Simulation summary

We ran hybrid DFT (HSE06) on the C(Ge)-V(Ge) associate in alpha-Ge (at the measured lattice, charge -1, spin 1/2, about Cs symmetry, nucleus: C with 3 Ge at 1.99 to 2.00 Å, part of the defect and with the most spin) (remark: sensitive to the k-mesh) and found that its principal ¹³C hyperfine coupling constant of smallest magnitude is 44.9 MHz, its ¹³C hyperfine principal value A2 (intermediate in magnitude) is 44.9 MHz, its ¹³C hyperfine tensor eigenvalue with the largest absolute value is 205 MHz and its core-polarization contribution to the ¹³C isotropic hyperfine coupling constant is -65.1 MHz.
When an O atom (bonded to 2 In and 1 Zn at 1.93 to 2.11 Å) in amorphous oxide with a metal composition of In:Ga:Zn = 3:1:1 (undefected host, quenched structure no. 8) is calculated with DFT (r2SCAN) (remark: such values missed their lab check; a learned potential made the glass), the ¹⁷O quadrupole coupling C_Q (eQV_zz/h) is 4.13 MHz and the electric field gradient asymmetry parameter is 0.31.
We ran transition-state theory on HSE06-D3(BJ)//r2SCAN+rVV10 on the reaction O-Zr(NMe2)3* + H2O → O-Zr(NMe2)2(OH)* + HNMe2 (co-reactant's ligand exchange; following O-H* + Zr(NMe2)4 → O-Zr(NMe2)3* + HNMe2; the grafted Zr is bonded to two O and one OH of the surface) on hydroxylated monoclinic HfO2(001), with 7.6 bridging OH per nm² (1.06 nm² cell) (remark: r2SCAN+rVV10 missed its lab check on barriers; a higher saddle may lie on the way; a lower path may exist; the barrier may be largely the molecule's release from another site) and found that its log_10 r for barrier crossing from the gas phase (r in s⁻¹ per unoccupied site, p = 1 Torr, T = 200 °C) is 4.4, its log_10 r for barrier crossing from the gas phase (r in s⁻¹ per unoccupied site, p = 1 Torr, T = 300 °C) is 4.0, its log_10 r for barrier crossing from the gas phase (r in s⁻¹ per unoccupied site, p = 1 Torr, T = 400 °C) is 3.7, its log10(kf/s⁻¹) at 100 °C starting from the adsorbed pre-reaction complex is 4.9, its log10(kf/s⁻¹) at 200 °C starting from the adsorbed pre-reaction complex is 6.7 and its log10(kf/s⁻¹) at 300 °C starting from the adsorbed pre-reaction complex is 7.9.
We ran rev-vdW-DF2 on the band of the antisymmetric Ti-N stretch of N bonded to two C, Ru and Ti (mixed with the skeletal bend at N bonded to two C, Ru and Ti; one mode per cell) at the reacting site after the step Ti(NMe2)4 → Ti(NMe2)3* + NMe2* on pristine Ru(0001) slab (lateral cell size 1.0 nm²) (remark: not checked against measurements; the product may have lower forms) and found that its IR intensity per cell with the field normal to the surface is 0.2 km/mol.
When CH₃* on Si-terminated C54-TiSi₂(111) precovered by Ti* at 17.6 nm⁻² (simulation cell of 1.36 nm² in the surface plane) is calculated with rev-vdW-DF2 (remark: this method missed its lab check on clean surfaces; the program warned about an electronic state), the chemisorption or physisorption energy (negative if bound) is -2.83 eV and the weakening of adsorption relative to the clean surface (positive if weaker) is -0.65 eV.
We ran r2SCAN-D4/SMD//B3LYP-D4 on Si–N bond cleavage by H₃PO₄ together with H₃O⁺ in the silicon nitride cluster model Si(NH₂)₂F-N(SiH₃)₂ in aqueous solution (3 more waters included explicitly, 1 mol dm⁻³ etchant with its components already associated, proceeds associatively) (remark: this method missed its lab check; in ωB97M-V/SMD it lies below a neighboring minimum, so is no barrier from that side) and found that its ΔG(TS4) vs. separated reactants (H transfer, 25 °C) is -88.0 kJ mol⁻¹.
We ran LAK on r2SCAN geometries on a Ga atom (bonded to 4 O; to 5 O without the defect; 2.28 Å from the defect) at interstitial H (charge +1; as a hydroxyl; nearest metals Ga at 2.3 Å, Ga at 2.6 Å, Ga at 2.8 Å, Ga at 2.8 Å and Ga at 2.8 Å) in amorphous oxide of In and Ga in the atomic ratio 1:5 (remark: such values missed their lab check; a learned potential made the glass) and found that its nuclear quadrupole coupling constant C_Q of ⁷¹Ga is 18.0 MHz.
We ran ωB97M-V/C-PCM//B3LYP-D4 on hydrolytic cleavage of the silicon–oxygen bond of the low-k organosilicate model compound Si(OSiH₃)₂(CH₃)-OSiH₃ by H₃O⁺ in aqueous acid (extra explicit waters: 3, etchant: 1 M, mechanism: associative, path: alternative to the lowest found) (remark: this method missed its lab check; probably too high, as the hydronium must stay beside the bond) and found that its maximum Gibbs energy rise from the reactants or any minimum to a later transition state at 25 °C is 102.0 kJ mol⁻¹.
We ran HSE06 ΔSCF on r2SCAN geometries on the O atom (of those within 4 Å) whose 1s level changes most at an O vacancy holding one H (charge -1; with two electrons trapped on metals) in amorphous In-Ga-Zn oxide (In:Ga:Zn = 1:3:2) (remark: not checked against measurements; a learned potential made the glass; without the cell's charged background, about 0.2 eV higher per unit of positive charge; some sites may ionize in a larger cell; some sites aren't minima in HSE06; some sites include a lasting rearrangement of the glass; most sites are probably less stable than at charge +1) and found that its ΔEB(O 1s) relative to the O average in the defect-free film (mean of 26 sites) is -0.43 eV, its XPS binding-energy shift of O 1s from the oxygen average in the defect-free film (lowest value among 26 sites) is -1.21 eV, its Eb(O 1s, highest of 26 sites) − Eb(O 1s, defect-free film mean) is 0.41 eV, its relative O 1s binding energy (O mean in the defect-free film set to zero), mean across the 7 sites with 2 Ga + 1 Zn coordination is -0.25 eV, its relative O 1s binding energy (O mean in the defect-free film set to zero), mean across the 3 sites with 1 Ga + 2 Zn coordination is -0.69 eV and its relative O 1s binding energy (O mean in the defect-free film set to zero), mean across the 3 sites with 1 In + 2 Ga coordination is -0.30 eV.
When oxygen vacancy in amorphous In–Sn–Zn–O (In:Sn:Zn = 4:1:1) (site-averaged value) is calculated with DD-PBE0 (remark: a learned potential made the glass; leaves out levels buried in the valence band, so may be too shallow; some of its traps are shallow in r2SCAN, and may ionise in a larger cell), the position of the filled Kohn-Sham defect state relative to the CBM, q = 0 is -1.38 eV.
When the reaction Ge-Ge + H2 → Ge-H + H-Ge of one molecule with one Ge-Ge bond in amorphous GeSe (mean over 3 typical bonds) is calculated with rev-vdW-DF2 on r2SCAN+rVV10 geometries (remark: the same calculation in r2SCAN+rVV10 missed its lab check on reaction energies; a learned potential made the glass; many such bonds gave no path; at some sites it includes a lasting rearrangement of the glass), the energy of the product minus that of the free molecule plus the empty glass is 0.65 eV.
We ran r2SCAN+rVV10 on a surface Ge atom (bonded to H and 3 Si; 2.0 Å below the adsorbate-free surface's top heavy atom) beside reacted trisilylamine (split into ClH8NSi3 (with Cl from the slab, with no bond to the surface) and H (on Ge)) on Cl-terminated Si₀.₅Ge₀.₅(100)-(2×1) (one Cl per dimer atom) (adsorbate coverage of 0.82 per nm²) (remark: one random arrangement of the alloy; other products may be lower) and found that its Ge–H bond length is 1.53 Å, its minimum bond distance r_min(Ge–Si) is 2.40 Å and its longest Ge-Si bond distance is 2.45 Å.
We ran DFT (LDA) on m-Hf₀.₅Zr₀.₅O₂ (P21/c) with 6.25% Se on the anion sublattice (zero stress, one Hf₁₆Zr₁₆O₆₀Se₄ special quasirandom structure (SQS)) (remark: not checked against measurements) and found that its ⟨ε∞⟩ is 6.00.
We ran LDA + Kubo-Greenwood on PBEsol geometries on randomly placed Ti atoms on Ta sites in Ta [Im3̄m] (N_defects/N_sites = 12.0/100, static ions, directional average) (remark: spin-orbit coupling, which is left out, would probably raise it) and found that its ρ0 is 7.0 μΩ·cm and its specific residual resistivity of the defects ρ0/c is 0.58 μΩ cm per % of sites.
We ran HSE06 on r2SCAN geometries on an O atom (neighbours Ga at 1.87 Å (which has 4 O), Ga at 1.95 Å (4 O), Zn at 2.07 Å (4 O), Zn at 2.16 Å (4 O); 2.89 Å from the defect) at an O vacancy (charge +2; the missing O was bonded to 3 Zn; nearest metals Zn at 2.1 Å, Zn at 2.7 Å, Zn at 2.7 Å, Ga at 3.2 Å and Zn at 3.3 Å) in amorphous oxide of Ga and Zn in the atomic ratio 1:2 (remark: such values missed their lab check; a learned potential made the glass; includes a lasting rearrangement of the glass) and found that its ¹⁷O quadrupole coupling C_Q (eQV_zz/h) is 2.93 MHz and its electric field gradient asymmetry parameter is 0.86.
We ran r2SCAN+rVV10 on the Rh_2 cluster on W(110) with a 1/2 ML (2×1) O overlayer in threefold hollows (lowest-energy motif found, surface reactions not excluded) (remark: it reacts with the surface, and a lower structure may well be missing) and found that its d_min(Rh-Rh) in the cluster is 3.17 Å, its d_min(W_surf) is 2.43 Å, its Q_Bader of the cluster is -1.08 e and its metal–support adhesion energy of the whole cluster, with the free cluster held in its adsorbed shape (positive if bound) is 10.02 eV.